First-principles data

With r2SCAN + Boltzmann transport with a constant mean free path, we obtain for hexagonal PbTaSe$_2$ (P$\bar{6}$m2) (geometry optimized at the r²SCAN level) (remark: not checked against measurements; the lattice has imaginary phonons at 295 K in one or more functionals) a transverse orbital magnetoresistance ratio averaged over three axes for field times mean free path of 100 T nm of 0.55 %, a transverse orbital magnetoresistance ratio averaged over three axes for field times mean free path of 1000 T nm of 19 %, an ordinary (orbital) longitudinal magnetoresistance averaged over three axes at a field–mean-free-path product of 100 T nm of 0.14 % and an ordinary (orbital) longitudinal magnetoresistance averaged over three axes at a field–mean-free-path product of 1000 T nm of 1.7 %. Calculations on the initial uptake of bis(ethylcyclopentadienyl)ruthenium after the inhibitor pivalic acid (100 Pa; a layer with a one-molecule gap in each cell wherever it stays) on uncovered Cu(111) compared with a SiOCH surrogate, methylated amorphous SiO$_2$ carrying 2.8 Si-bound CH$_3$ and 1.4 OH per nm² (P$_{prec}$ = 10 Pa) with transition-state theory on rev-vdW-DF2//r2SCAN+rVV10 (no better than guessing on published processes) (remark: this method missed its lab check on sticking probabilities; first steps on ideal surfaces, not a film's selectivity; one patch of a glass that a learned potential made; the limits are for a further step that takes 1 s or no time; the slab may have a lower form; this approach missed its lab check on selectivity; uptake on Cu(111) is rough; uptake on SiOCH may be too high) yield a lower limit of log10 of the uptake-rate ratio Cu(111)/SiOCH at 150 °C of 6.3 and an upper end of the range of log10(rate on Cu(111) / rate on SiOCH) for uptake at 150 °C of 9.2. Calculations on orthorhombic Pca2_1 HfO$_2$ doped with Sn on 3.12% of the cation sites, with uncompensated vacancies on 1.56% of the O sites (σ = 0, single SQS configuration, Hf$_{31}$SnO$_{63}$) with HSE (remark: not checked against measurements) yield a direction-averaged clamped-strain static permittivity of 21.4, a one third of the trace of the optical dielectric tensor of 4.50, a static relative permittivity ε$_r$ along the long axis a at constant strain of 19.1, a static relative permittivity ε$_r$ along the b axis at constant strain of 22.8 and a static k value along the polar c axis at fixed strain of 22.3. With ωB97M-V//ωB97X-D3(BJ), we obtain for the In(SiCl$_3$)Cl⁻ + Cl dissociation channel of electron attachment to an isolated In(SiCl$_3$)Cl$_2$ molecule (remark: not checked against measurements) a thermodynamic energy threshold E$_{thr}$ at 0 K of 0.58 eV. Calculations on the aqueous equilibrium C7H4NO4⁻ ⇌ C7H3NO4²⁻ + H⁺ (ligand, in any protonation state: dipicolinate) with DLPNO-CCSD(T)/CBS//B3LYP-D4 plus ωB97M-V/SMD solvation with no outer waters and a literature proton hydration energy (remark: the same calculation in ωB97M-V/SMD missed its lab check; the method's mean absolute error on like measurements is 3.2 log units) yield an acid dissociation constant (pKa) at 25 °C of 10.4. Calculations on gaseous BiMe3 (name: trimethylbismuth) with ωB97M-V without VV10//ωB97X-D3(BJ) (remark: not checked against measurements) yield an isotropic static electronic polarizability of 13.6 Å3. With harmonic transition-state theory on rev-vdW-DF2, we obtain for the reaction IrCp(CO)2* → IrCp(CO)* + CO* on Ir(111) (remark: this method missed its lab check on barriers) a log10 of the rate constant of the forward reaction in s⁻¹ at 200 °C of 9.5, a log10 of the rate constant of the forward reaction in s⁻¹ at 300 °C of 10.2, a log10 of the rate constant of the forward reaction in s⁻¹ at 400 °C of 10.7, a log10(k$_{rev}$/s⁻¹) at 300 °C, per site at unit coverages of 6.0 and a log₁₀ of the surface reaction probability per collision from the gas phase at 300 °C of 0.0. Calculations on the elementary step HCO* + * → CH* + O* on TaSi$_2$(10$\bar{1}$2) with Si termination with harmonic transition-state theory on optB88-vdW//rev-vdW-DF2 (remark: the same calculation in rev-vdW-DF2 missed its lab check on barriers) yield a log10 of the rate constant of the forward reaction in s⁻¹ at 200 °C of 11.3, a log10 of the rate constant of the forward reaction in s⁻¹ at 300 °C of 11.6 and a log10 of the rate constant of the forward reaction in s⁻¹ at 400 °C of 11.9. Calculations on a-InGaZnO (In:Ga:Zn = 1:2:1) with one O atom replaced by N (O site originally coordinated by Ga (1.85 Å), Zn (1.94 Å) and In (2.27 Å)) with DD-PBE0 (remark: a learned potential made the glass; not checked against measurements, and a related check on crystals missed; one site in one model) yield a reaction energy ΔE for V_O (charge 0) + ½N$_2$ → filled site (charge -1) with E$_F$ at the conduction band minimum (negative if favourable) of -0.07 eV and a reaction energy ΔE for V_O (charge +2) + ½N$_2$ → filled site (charge -1) with E$_F$ at the conduction band minimum (negative if favourable) of -2.08 eV. With HSE06 on r2SCAN geometries, we obtain for an O atom (neighbours Ga at 1.83 Å (which has 4 O), Zn at 1.91 Å (4 O), Zn at 1.97 Å (4 O); 2.53 Å from the defect) at an O vacancy (charge 0; the missing O was bonded to 2 In and 2 Zn; nearest metals In at 1.6 Å, In at 1.9 Å, Zn at 2.4 Å, Zn at 3.1 Å and Ga at 3.6 Å) in a-InGaZnO$_4$ (low density, 5.53 g/cc) (remark: such values missed their lab check; a learned potential made the glass) a ¹⁷O QCC (C_Q) of 4.88 MHz and an EFG asymmetry parameter η of 0.21. Calculations on hexagonal Lu$_8$Te (P$\bar{6}$2m) (geometry optimized at the r²SCAN level) with HSE yield an average Fermi velocity of 4.04 ×10⁵ m/s. With RPBE ΔSCF on r2SCAN+rVV10 geometries, we obtain for a Si atom (bonded to 4 H, and to 2 Cu of the surface) of intact adsorbed SiH4 on pristine Cu(111) (adsorption density 1.14 nm⁻²) (remark: not checked against measurements) a ΔBE(Si 2p3/2) vs. Si bonded to 4 H in gas-phase SiH$_4$, after adding the work function Φ of the adsorbate-free surface of -2.36 eV. Calculations on tetragonal SrAg$_2$Si$_2$ (I4/mmm) (geometry optimized at the r²SCAN level) with PBEsol + Boltzmann transport with a constant mean free path (remark: not checked against measurements) yield a transverse orbital magnetoresistance ratio averaged over three axes for field times mean free path of 100 T nm of 0.47 %, a transverse orbital magnetoresistance ratio averaged over three axes for field times mean free path of 1000 T nm of 19 %, an ordinary (orbital) longitudinal magnetoresistance averaged over three axes at a field–mean-free-path product of 100 T nm of 0.26 % and an ordinary (orbital) longitudinal magnetoresistance averaged over three axes at a field–mean-free-path product of 1000 T nm of 12 %. With PBE0-D3(BJ)/SMD//B3LYP-D4 with no outer waters, we obtain for the aqueous conversion of [Fe(NH3)3(OH)(H2O)]⁺ (trigonal bipyramidal, quintet) to [Fe(NH3)3(OH)]⁺ (tetrahedral, quintet) (any H2O consumed or released counted as liquid water) (remark: not checked against measurements) a standard free energy change ΔG° at 25 °C of -2.9 kJ/mol. Calculations on a nearest-neighbor B$_{Si}$–Cr$_{i}$ pair in diamond cubic elemental silicon (Fd$\bar{3}$m) (charge +1, spin 2, about Cs symmetry, nucleus: Si with 4 Si at 2.36 to 2.42 Å and 1 Cr at 2.82 Å, 2.82 Å from the atom with the most spin, mean of 2 alike) with PBEsol on HSE06 geometries (remark: the isotropic part lacks core polarization) yield a ²⁹Si Fermi contact term of -1.39 MHz and a ²⁹Si anisotropic hyperfine parameter b (with A∥ = a + 2b) of -1.77 MHz. With optB88-vdW//rev-vdW-DF2, we obtain for the reaction IrH(PF3)4* → IrH(PF3)3* + PF3* on Al/Ir-terminated IrAl(110) (remark: this method puts whole depositions too far uphill) a reaction energy E$_{rxn}$, non-interacting separate adsorbates of -3.04 eV. With r2SCAN+rVV10, we obtain for a single Rh adatom at an W-substituted A-type step of Rh(111), with every second edge atom replaced by W (remark: the slab's magnetism may be an artefact; the added element's arrangement is assumed) a total-energy difference, adatom at the base of the step minus adatom on the terrace of -1.603 eV. With ωB97M-V/SMD//B3LYP-D4, we obtain for the intermediate in the aqueous cleavage of the Si-Si bond of Si(OH)3-SiH3 (a cluster model of silicon) by HF with acetic acid (3 further explicit waters, etchant at 1 mol/L, its parts already together, associative path; at this point: adduct) a Si-Si WBO (bond to leaving group) of 0.88, an intrinsic atomic orbital partial charge on the central silicon atom of 1.54 e, an IAO charge on the leaving Si of 0.28 e and a Wiberg bond index of the newly formed Si–F bond of 0.38. With r2SCAN-D4//ωB97X-D3(BJ), we obtain for the BH$_2$(CO)⁻ + H dissociation channel of electron attachment to an isolated BH$_3$(CO) molecule (remark: not checked against measurements) a thermodynamic energy threshold E$_{thr}$ at 0 K of 2.12 eV. Calculations on a pair of neutral W and Pt atoms in vacuum (lowest-lying state found, rV(r)/(Z_1Z_2) in atomic units) with scalar-relativistic r2SCAN (remark: not checked against measurements; lacks spin-orbit coupling, which matters here) yield a screening function φ(1.8 Å) of 2.24e-05, a screening function φ(2 Å) of -7.27e-05 and a screening function φ(2.2 Å) of -0.000107. Calculations on the band of the antisymmetric C-H stretch of CH3 bonded to N (the higher in wavenumber of 2 such; 3 modes per cell) at the reacting site after the step Ge-H* + Hf(NMe2)4 → Ge-Hf(NMe2)3* + HNMe2 on Ge(100)-(2×1), with one H on each dimer atom (1.3 nm² cell) with rev-vdW-DF2 (remark: the product may have lower forms) yield a bond length averaged over the stretching bonds of 1.101 Å. Calculations on nitrogen incorporated in place of oxygen in an amorphous In-Ga-O network (In-to-Ga ratio of 1 to 1) (site: O, original bonds: O–Ga 1.84 Å, O–Ga 1.85 Å, O–In 2.18 Å) with HSE (remark: a learned potential made the glass; not checked against measurements, and a related check on crystals missed; a single hole may be bound too weakly; one site in one model) yield a U_eff of 0.49 eV. Calculations on ZrB12 (Fm-3m) (r2SCAN structure) with r2SCAN + Boltzmann transport with a constant mean free path (remark: this method missed its lab check) yield a single-band carrier concentration at 295 K from the absolute value of the mean R$_H$ of 2.72 ×10²² cm⁻³ and a ratio of Hall mobility to mean free path (in nm) at 295 K of 1.75 cm2/V·s. Calculations on gaseous GeCl(NMe2)2 (name: chlorobis(dimethylamido)germanium) with ωB97M-V//ωB97X-D3(BJ) (remark: spin-contaminated) yield a N 2p component of the MO emptied upon vertical ionization of 48 %, a Ge 4p component of the MO emptied upon vertical ionization of 18 %, a Ge 4s component of the MO emptied upon vertical ionization of 12 %, a H 1s component of the MO emptied upon vertical ionization of 10 %, a Cl 3p component of the MO emptied upon vertical ionization of 6 % and a root-mean-square radius of the orbital emptied on vertical ionisation of 2.0 Å. Calculations on gaseous AlH(NEt2) (name: (diethylamido)hydridoaluminium) with ωB97M-V//ωB97X-D3(BJ) yield an Al 3p component of the MO emptied upon vertical ionization of 44 %, an Al 3s component of the MO emptied upon vertical ionization of 30 %, a H 1s component of the MO emptied upon vertical ionization of 13 %, an ionized-orbital character not attributable to occupied free-atom shells (vertical ionization) of 6 % and a root-mean-square radius of the orbital emptied on vertical ionisation of 1.8 Å. Calculations on the reaction O-H* + PH3 → O-PH2* + H2 on amorphous Al2O3 with 7.2 OH per nm² (1.11 nm² cell, gas at 10 Pa) with transition-state theory on r2SCAN+rVV10 (remark: not checked against measurements; one patch of a glass that a learned potential made; other bonds change too; the slab has a lower form) yield a log10(A$_{des}$ / s⁻¹) for the gaseous product at 250 °C of 12.6 and a decadic logarithm of the rate constant for release of the gaseous product from the surface in s⁻¹ at 250 °C of 12.8. Calculations on the reaction MoF* + H* → Mo* + HF* on Mo(111) with RPBE//rev-vdW-DF2 (remark: the saddle is only one stage's, and another may be higher; DFT didn't follow the whole path) yield an energy barrier measured from the isolated adsorbed reactants of 1.87 eV. With ωB97M(2)//PBE0-D3(BJ), we obtain for the gas-phase reaction Cr(CO)5(NH3) → Cr(CO)4(NH3) + CO (remark: this method missed its lab check) a DH_298 (bond dissociation enthalpy) of 157.1 kJ/mol. Calculations on a C atom (bonded to 2 H, C and Zn; one of 2 alike) of intact adsorbed ZnEt2 on pristine Al(111) (adsorption density 0.91 nm⁻²) with r2SCAN ΔSCF on r2SCAN+rVV10 geometries (remark: not checked against measurements; at best metastable, as a reacted form is lower) yield a core-level C 1s binding-energy shift (relative to C bonded to 2 H, C and Zn in gaseous ZnEt2, after adding the adsorbate-free surface's work function) of -2.23 eV, an initial-state part of the C 1s shift (relative to C bonded to 2 H, C and Zn in gaseous ZnEt2, after adding the adsorbate-free surface's work function) of 0.38 eV and a final-state (screening) part of the C 1s shift (relative to C bonded to 2 H, C and Zn in gaseous ZnEt2, after adding the adsorbate-free surface's work function) of -2.61 eV. Calculations on wurtzite AlN with Yb on 4.17% of the cation sites (stress-free, one quasi-random Al46Yb2N48 cell) with HSE (remark: not checked against measurements) yield a lattice constant a of 3.132 Å and a c-axis lattice constant of 4.994 Å. Calculations on thermal ALD of Ru on Ru(10-15) from Ru(CH2CHCHCH2)(PhEt), then O3 (doses: 10 Pa for 2 s then 100 Pa for 10 s, with 5 s purges, PhEt: ethylbenzene) with a mean-field microkinetic model on r2SCAN+rVV10//rev-vdW-DF2 (worse than guessing on published processes) (remark: this model missed its lab check; every site acts as a step edge in the model; the precursor already loosens a ligand as it lands; the model has no sink for the precursor's carbon, so any that stays limits growth; no sign that the precursor is stable; saturation is unsure, as dense layers rebuild the surface) yield an ALD process window, max. temperature (50–400 °C scanned) of 200 °C. Calculations on the bimolecular gas-phase exchange RhF$_6$ + Al(CH$_3$)$_2$Cl → RhClF$_5$ + Al(CH$_3$)$_2$F with ωB97X-D3(BJ) yield a newly formed Rh–Cl bond distance in product 1 of 2.37 Å, a MBO(Rh–Cl) for the new bond in the first product of 0.64, a q$_{Hirshfeld}$(Rh) in product 1 of 0.86 e, a r(Al–F) for the bond formed in the second product of 1.67 Å, a Mayer bond order of the new Al-F bond in the second product of 1.06 and a Hirshfeld partial charge q(Al) in the second product of 0.65 e.